First-principles data

Calculations on CO2 on α-cristobalite SiO2(101) with 2.4 trimethylsiloxy and 2.4 OH groups per nm² (coverage 0.61 × 10¹⁴ cm⁻², molecular state) with RPBE-D3//r2SCAN+rVV10 (remark: not checked against measurements; one of several forms of this termination; at best metastable, as a reacted form is lower in r2SCAN+rVV10) yield an adsorption energy E_ads (negative = exothermic) of -0.29 eV.